Calculated properties

Ba3La4O9 (R3, #146) (start: r²SCAN) was studied in G₀W₀@r²SCAN, where its energy difference between the lowest direct and fundamental quasiparticle gaps (G₀W₀, r²SCAN starting point) equals 0.00 eV.
Ca2Ni3O8 (C2/m, #12) (start: r²SCAN) was studied in G₀W₀@r²SCAN, where its energy difference between the lowest direct and fundamental quasiparticle gaps (G₀W₀, r²SCAN starting point) equals 0.12 eV.